{"compound": "Co/Rh(100) (single adatom)", "method": "transition-state theory on r2SCAN+rVV10", "remark": "this method missed its lab check on barriers; the program warned about an electronic state", "hop frequency per pathway in the easiest direction at 25 °C [s⁻¹]": 0.073, "hop frequency per pathway in the easiest direction at 100 °C [s⁻¹]": 42, "hop frequency per pathway in the easiest direction at 250 °C [s⁻¹]": 58000, "hop frequency per pathway in the easiest direction at 400 °C [s⁻¹]": 3.2e+06}
{"compound": "lone copper atom on ruthenium (0001) carrying 25% of a monolayer of nitrogen", "method": "transition-state theory on RPBE with PBEsol's prefactor", "remark": "not checked against measurements; the added element's arrangement is assumed", "hop frequency per pathway in the easiest direction at 25 °C [s⁻¹]": 3.9e+08, "hop frequency per pathway in the easiest direction at 100 °C [s⁻¹]": 2.2e+09, "hop frequency per pathway in the easiest direction at 250 °C [s⁻¹]": 1.5e+10, "hop frequency per pathway in the easiest direction at 400 °C [s⁻¹]": 4.6e+10}
{"compound": "Co/Ta(110) (single adatom)", "method": "transition-state theory on PBEsol with r2SCAN+rVV10's prefactor", "remark": "the same calculation in r2SCAN+rVV10 missed its lab check on barriers; functionals disagree on its spin", "hop frequency per pathway in the easiest direction at 25 °C [s⁻¹]": 590, "hop frequency per pathway in the easiest direction at 100 °C [s⁻¹]": 51000, "hop frequency per pathway in the easiest direction at 250 °C [s⁻¹]": 8e+06, "hop frequency per pathway in the easiest direction at 400 °C [s⁻¹]": 1.3e+08}
{"compound": "a single Ru adatom on one layer of pseudomorphic Ni on Cu(111)", "method": "transition-state theory on RPBE with PBEsol's prefactor", "remark": "not checked against measurements; the added element's arrangement is assumed", "hop frequency per pathway in the easiest direction at 25 °C [s⁻¹]": 5.8e+10, "hop frequency per pathway in the easiest direction at 100 °C [s⁻¹]": 1.3e+11}
{"compound": "single Cu adatom on W(110) with 0.25 ML Cr substituted into the top layer", "method": "transition-state theory on RPBE with PBEsol's prefactor", "remark": "not checked against measurements; the slab's magnetism may be an artefact; the added element's arrangement is assumed", "hop frequency per pathway in the easiest direction at 25 °C [s⁻¹]": 7.1e+06, "hop frequency per pathway in the easiest direction at 100 °C [s⁻¹]": 8.6e+07, "hop frequency per pathway in the easiest direction at 250 °C [s⁻¹]": 1.5e+09, "hop frequency per pathway in the easiest direction at 400 °C [s⁻¹]": 7e+09}
{"compound": "a single Ru adatom on Mo(110) under 3% of biaxial tension", "method": "transition-state theory on r2SCAN+rVV10", "remark": "not checked against measurements", "hop frequency per pathway in the easiest direction at 25 °C [s⁻¹]": 2.9, "hop frequency per pathway in the easiest direction at 100 °C [s⁻¹]": 660, "hop frequency per pathway in the easiest direction at 250 °C [s⁻¹]": 330000, "hop frequency per pathway in the easiest direction at 400 °C [s⁻¹]": 1e+07}
{"compound": "single Cu atom adsorbed on Co(0001) with 1/4 of the top-layer Co atoms replaced by Cu", "method": "transition-state theory on RPBE", "remark": "not checked against measurements; the added element's arrangement is assumed", "hop frequency per pathway in the easiest direction at 25 °C [s⁻¹]": 4.7e+08, "hop frequency per pathway in the easiest direction at 100 °C [s⁻¹]": 2.4e+09, "hop frequency per pathway in the easiest direction at 250 °C [s⁻¹]": 1.5e+10, "hop frequency per pathway in the easiest direction at 400 °C [s⁻¹]": 4.3e+10}
{"compound": "a single Au adatom on TiN(111), with a full layer of O in the places of the next N", "method": "transition-state theory on rev-vdW-DF2", "remark": "the same calculation in r2SCAN+rVV10 missed its lab check on barriers; the adatom is metastable, as it's lower once it enters or rearranges the surface; an idealized termination; the prefactor is assumed, and may be tenfold off", "hop frequency per pathway in the easiest direction at 25 °C [s⁻¹]": 3.4e+10, "hop frequency per pathway in the easiest direction at 100 °C [s⁻¹]": 1.2e+11}
{"compound": "Mo/Ir(111) (single adatom)", "method": "transition-state theory on RPBE with r2SCAN+rVV10's prefactor", "remark": "the same calculation in r2SCAN+rVV10 missed its lab check on barriers", "hop frequency per pathway in the easiest direction at 25 °C [s⁻¹]": 1400, "hop frequency per pathway in the easiest direction at 100 °C [s⁻¹]": 110000, "hop frequency per pathway in the easiest direction at 250 °C [s⁻¹]": 1.5e+07, "hop frequency per pathway in the easiest direction at 400 °C [s⁻¹]": 2.4e+08}